DFT results

crystal & symmetry & functional & result \\
\hline
BaGa2Br6 & R3 & r²SCAN+rVV10 & mean energy of the filled bromine 4p states measured from the valence band edge -1.96 eV \\
monoclinic Fr₂RbBiCl₆ & P2₁/c, monoclinic & r²SCAN+rVV10 & mean energy of the filled chlorine 3p states measured from the valence band edge -1.37 eV \\
monoclinic Zn₂Si₂AsP₃ & C2, monoclinic & r²SCAN & mean energy of the filled arsenic 4p states measured from the valence band edge -2.87 eV; P 3p orbital occupancy per atom 4.1; mean energy of the filled phosphorus 3p states measured from the valence band edge -3.27 eV \\
RbK2CeCl6 & P21/c & r²SCAN+U & mean energy of the filled cerium 4f states measured from the valence band edge -0.23 eV; Cl 3p orbital occupancy per atom 5.6; mean energy of the filled chlorine 3p states measured from the valence band edge -2.93 eV \\
Cs2GeI2Br2 & I4/mmm & r²SCAN+rVV10 & mean energy of the filled iodine 5p states measured from the valence band edge -1.70 eV; Br 4p orbital occupancy per atom 5.5; mean energy of the filled bromine 4p states measured from the valence band edge -2.87 eV \\
trigonal RbCaNpCl₆ & P3̄1c, trigonal & r²SCAN+U & mean energy of the filled chlorine 3p states measured from the valence band edge -3.02 eV \\
ZnIn2Se3S & P1 & r²SCAN+rVV10 & mean energy of the filled selenium 4p states measured from the valence band edge -2.16 eV; S 3p orbital occupancy per atom 4.8; mean energy of the filled sulfur 3p states measured from the valence band edge -2.49 eV \\
trigonal RbCeMgBr₆ & P3̄1c, trigonal & r²SCAN+U & mean energy of the filled bromine 4p states measured from the valence band edge -2.32 eV \\
orthorhombic BaBi₂S₄ & Cmcm, orthorhombic & r²SCAN+rVV10 & mean energy of the filled sulfur 3p states measured from the valence band edge -1.99 eV \\
CuHgPaTe3 & P21/m & r²SCAN+rVV10 & mean energy of the filled protactinium 5f states measured from the valence band edge -1.35 eV; Te 5s orbital occupancy per atom 1.7; mean energy of the filled tellurium 5s states measured from the valence band edge -10.96 eV; Te 5p orbital occupancy per atom 4.3; mean energy of the filled tellurium 5p states measured from the valence band edge -2.59 eV \\
rhombohedral CsBiZn₂Br₈ & R3̄, rhombohedral & r²SCAN+rVV10 & mean energy of the filled zinc 3d states measured from the valence band edge -5.81 eV; Br 4p orbital occupancy per atom 5.5; mean energy of the filled bromine 4p states measured from the valence band edge -1.73 eV \\
orthorhombic RbGd₂AgS₄ & Cmcm, orthorhombic & r²SCAN+rVV10 & mean energy of the filled gadolinium 4f states measured from the valence band edge -4.65 eV; S 3p orbital occupancy per atom 4.8; mean energy of the filled sulfur 3p states measured from the valence band edge -2.28 eV \\
CsLuFeSe3 & P21/m & r²SCAN+rVV10 & mean energy of the filled iron 3d states measured from the valence band edge -3.39 eV; Se 4p orbital occupancy per atom 4.8; mean energy of the filled selenium 4p states measured from the valence band edge -2.70 eV \\
monoclinic CsLiPuCl₅ & C2/c, monoclinic & r²SCAN+U & mean energy of the filled chlorine 3p states measured from the valence band edge -2.67 eV \\
Ag2Hg7P8Br6 & C2/m & r²SCAN & mean energy of the filled bromine 4p states measured from the valence band edge -2.16 eV \\
monoclinic Tl₃Bi₂SbTe₆ & C2/m, monoclinic & r²SCAN+rVV10 & mean energy of the filled tellurium 5p states measured from the valence band edge -2.47 eV \\